Simulation summary

1. N at the coincidence interface of Cu(001) with TiN(001), one solute atom per 0.83 nm², matched at 13:9 surface cells, rotated by 33.7°, TiN strained by 1.5% and 1.5%: RPBE (remark: not checked against measurements; an idealized interface, with no sites tried inside the TiN) solute trapping energy at the most stable trap site relative to an interstitial site in bulk Cu, negative if trapped -1.55 eV